Simulation summary

At the G₀W₀@r²SCAN level, Nb$_3$KO$_6$F$_3$ (space group C2, monoclinic) (start: r²SCAN) shows a Fermi-level renormalisation factor Z from single-shot GW on r²SCAN of 0.58, a band narrowing at E$_F$ from r2SCAN to G0W0 of 5 % and an occupied quasiparticle bandwidth from one-shot GW on r2SCAN of 0.40 eV.